Simulation summary

Within HSE06 on r2SCAN geometries, a Zn atom (bonded to 4 O at 1.92 to 2.04 Å) in non-crystalline In-Zn oxide of metal composition In:Zn = 1:1 (defect-free, melt-quenched sample 6) (remark: such values missed their lab check; a learned potential made the glass) is found to have a ⁶⁷Zn quadrupolar coupling constant C_Q of 29.3 MHz. Within DFT (r2SCAN), an Si₂=Se• centre in place of the Si₂=N• dangling bond near the interface of Si₃N₄ on the polar faces of Al₀.₂₅Ga₀.₇₅N (Al₀.₂₅Ga₀.₇₅N(0001) metal face/a-Si₃N₄ interface 1, 3.3 Å into the Si₃N₄) (remark: one site in one model; shallow levels aren't counted; the carrier is trapped on other atoms nearby) is found to have a q(EF = E_VBM), Al₀.₂₅Ga₀.₇₅N of 1 e and a stable defect charge state at EF = EC of Al₀.₂₅Ga₀.₇₅N of 0.00 e. Within PBEsol on HSE06 geometries, interstitial Co in zinc-blende SiGe (F-43m) (an ordered alloy, charge 0, spin 3/2, about Td symmetry, nucleus: Co with 4 Si at 2.44 to 2.45 Å and 6 Ge at 2.80 to 2.81 Å, part of the defect and with the most spin) (remark: transition-metal guests' couplings missed their lab check; not a gapped ground state in this method; the orbital term is left out, and may be large) is found to have a ⁵⁹Co isotropic hyperfine parameter a of 215 MHz and an anisotropic ⁵⁹Co hyperfine parameter b (A∥ = a + 2b) of 0.00 MHz. Within hybrid DFT (HSE06), La-site Si in hexagonal lanthana (charge 0, spin 1/2, about Cs symmetry, nucleus: Si with 4 O at 1.65 to 1.68 Å, part of the defect, 3.95 Å from the atom with the most spin) (remark: this charge is never the stable one; probably depends on the cell's size) is found to have a Voronoi spin population of the atom of 0.004 electrons, a Ns↑ − Ns↓ in the atom's PAW sphere of 0.002 electrons, a net p-electron spin within the atom's projector augmented-wave sphere of 0.001 electrons and a Nd↑ − Nd↓ in the atom's PAW sphere of 0.001 electrons. Within r2SCAN+rVV10, a free-standing (111) film of 5 cation layers cut from cubic (Fm-3m) ZrO2 (with 2 × (O replaced by NH) on each face per 45 Å² cell) (remark: not checked against measurements; the film left that phase as it relaxed, and what it became depends on the search) is found to have an area-normalized excess energy ΔE/2A (average of both faces, relative to the crystal and free NH₃ and H₂O at 0 K) of 1.879 J/m^2 and an E_rel w.r.t. bulk monoclinic P21/c, NH₃(g) and H₂O(g) at 0 K of 662.3 meV per cation. the reaction ZrF4(g) + 4 SiHCl3(g) + 4 H2(g) → ZrSi2(s) + 2 SiF2(g) + 12 HCl(g) was studied in optB88-vdW//rev-vdW-DF2 (remark: this method missed its lab check, putting depositions too far uphill), where its electronic energy change of the reaction, ΔE equals 12.17 eV, its Gibbs reaction energy at 200 °C, all gases at 1 bar each equals 8.60 eV, its Gibbs reaction energy at 300 °C, all gases at 1 bar each equals 7.89 eV and its Gibbs reaction energy at 400 °C, all gases at 1 bar each equals 7.17 eV. Within ωB97M-V/SMD//B3LYP-D4, HCl-induced splitting of InF₂(H₂O)-NHIn(OH)₂(H₂O) (InN model cluster) at its In–N bond under aqueous conditions (via initial addition of the incoming ligand to the metal, 1 M etchant as a preformed complex, 3 added explicit waters) (remark: this method missed its lab check; includes the metal's uptake of water; the metal may hold too few waters; forms with a further bridge, which can be much lower, were left out) is found to have an electronic energy ΔE of the prereaction complex referenced to the free reactants of -178.1 kJ mol⁻¹, a ΔE‡_el (separated reactants → TS1, In-Cl bond formation) of -155.8 kJ mol⁻¹, an Eel(intermediate) − Eel(separated reactants) with the bond intact and a new non-H2O ligand on the metal of -196.0 kJ mol⁻¹, an electronic energy ΔEel of the second TS (H transfer with rupture of the In–N bond) referenced to the infinitely separated reactants of -123.9 kJ mol⁻¹ and an Eel(product complex) − Eel(separated reactants) of -191.9 kJ mol⁻¹. Within HSE06 on r2SCAN geometries, a Zn atom (bonded to 4 O at 1.93 to 2.11 Å) in a-In–Ga–Zn–O with cation ratio In:Ga:Zn = 5:1:6 (defect-free, melt-quenched sample 6) (remark: such values missed their lab check; a learned potential made the glass) is found to have a ⁶⁷Zn quadrupolar coupling constant C_Q of 29.7 MHz. Within DFT (r2SCAN), an O atom (bonded to 1 Ga and 3 Zn; 2.73 Å from the defect) at interstitial H (charge -1; as H on metal; nearest metals Zn at 1.6 Å, Zn at 1.7 Å, Zn at 2.3 Å, Zn at 2.5 Å and Ga at 2.9 Å) in non-crystalline Ga-Zn oxide of metal composition Ga:Zn = 1:2 (remark: such values missed their lab check; a learned potential made the glass; usually not the lowest form at this charge) is found to have an oxygen-17 quadrupolar coupling C_Q of -2.85 MHz and an EFG tensor asymmetry of 0.49. Within r2SCAN+rVV10, the reaction Si-C + HCl → Si-Cl + H-C of one molecule with one Si-C bond in hydrogenated amorphous silicon carbide (SiC:H) with 42% H (modelled as Si40C44H60) (at one 1.88 Å bond picked as typical, with the attacked Si bonded to 4 C, and the leaving C to 2 H and 2 Si at angles of 107°, 108° and 111° to the bond) (remark: barely checked against measurements; the glass is a bond-switching model; probably about 0.2 eV too low, to judge by coupled cluster on molecules) is found to have a ΔE‡ (relative to the separated gas molecule and glass) of 2.04 eV and a transition-state energy above the molecule's lowest state beside the bond of 2.38 eV. Within DD-RSH-CAM, a W interstitial in ordered AlSb₀.₁₂₅As₀.₈₇₅ (F4̄3m) (ordered phase of the alloy) (remark: a lower state may be missing; this method missed its lab check on levels) is found to have a PL band width W(300 K) for hole capture by the 0 state of 0.22 eV. The reaction Hf* + 4 F* + Hhfac(g) → Hf vacancy + HfF3(hfac)(g) + HF(g) at a top Hf atom (originally bonded to 6 F) on HfF4(-111) (1.78 nm² cell) was studied in RPBE//r2SCAN+rVV10 (remark: r2SCAN+rVV10 missed its lab check on which materials etch), where its ΔE_rxn per atom removed (overall reaction) equals 1.36 eV.